Compound & Theory & Remark & Result & observed \\
\hline
Pt(110) contact to 1L-PtTe$_{2}$ & r²SCAN+rVV10 with HSE06 band edges & this method failed a lab check: a barrier's change between two contacts, against spectra & electron barrier 1.033 eV; hole barrier -0.382 eV & - \\
NbB$_{2}$ on top of GaN(10-10) & r²SCAN with HSE06 band edges & this method failed its lab check & electron barrier 0.72 eV; hole barrier 2.43 eV & - \\
Be$_{4}$B on top of Ge(110) & r²SCAN with HSE06 band edges & this method failed its lab check & electron barrier 0.30 eV; hole barrier 0.36 eV & - \\
Ta on top of GaAs(001) & r²SCAN with HSE06 band edges & this method failed a lab check: a barrier's change between two contacts on one III–V crystal; this method failed a lab check: a barrier's change between two nitrides or other such compounds on Si or Ge & electron barrier 0.66 eV; hole barrier 0.56 eV & Ta on GaAs: Schottky barrier for electrons = 0.85 eV (300 K, n-type; average where reported values spread) \\
cubic ScAs(100) on top of tetragonal AgGaS$_{2}$(110) & r²SCAN+rVV10 with HSE06 band edges & this method failed a lab check: a barrier's change between two metals on one substrate & electron barrier 0.90 eV; hole barrier 1.37 eV & - \\
Cu(110) contact to 1L-MoSi$_{2}$N$_{4}$ & r²SCAN+rVV10 with HSE06 band edges & this method failed a lab check: a barrier's change between two contacts, against spectra & electron barrier 0.024 eV; hole barrier 2.353 eV & - \\
rhombohedral Pt$_{3}$Te$_{4}$(0001) on top of monoclinic HfS$_{3}$(001) & r²SCAN+rVV10 with HSE06 band edges & this method failed a lab check: a barrier's change between two metals on one substrate & electron barrier 0.24 eV; hole barrier 1.70 eV & - \\
Ta$_{2}$C on top of Ge(111) & r²SCAN with HSE06 band edges & this method failed its lab check & electron barrier 0.47 eV; hole barrier 0.18 eV & - \\
fcc Cu(100) on top of cubic Ge(100) & r²SCAN+rVV10 with HSE06 band edges & this method failed a lab check: a barrier's change between two metals on one substrate & electron barrier 0.63 eV; hole barrier 0.04 eV & Cu on Ge: Schottky barrier for electrons = 0.48 eV (300 K, n-type) \\
Ti5Si3 on ZnS(110) & r²SCAN with HSE06 band edges & this method failed a lab check: a barrier's change between two contacts on one III–V crystal; this method failed a lab check: a barrier's change between two nitrides or other such compounds on Si or Ge & electron barrier 1.18 eV; hole barrier 2.18 eV & - \\
V$_{5}$Si$_{3}$ on top of AlN(10-10) & r²SCAN with HSE06 band edges & this method failed its lab check & electron barrier 2.74 eV; hole barrier 2.86 eV & - \\
NbZn$_{3}$ on top of ZnO(10-10) & r²SCAN with HSE06 band edges & this method failed its lab check & electron barrier -0.03 eV; hole barrier 2.53 eV & - \\
YGe on top of AlN(0001) & r²SCAN with HSE06 band edges & this method failed its lab check & electron barrier 2.17 eV; hole barrier 3.44 eV & - \\
ZrSi$_{2}$ on top of Si(001), with Be segregation & r²SCAN with HSE06 band edges & this method failed its lab check & electron barrier 0.25 eV; hole barrier 0.87 eV & - \\
CuAu(101) on AlN(10−10) (wurtzite structure) & r²SCAN+rVV10 with HSE06 band edges & - & electron barrier 3.31 eV & - \\
Ru(0001) on YTaO4(010) (M′-fergusonite structure) & r²SCAN+rVV10 with HSE06 band edges & - & electron barrier 1.39 eV & - \\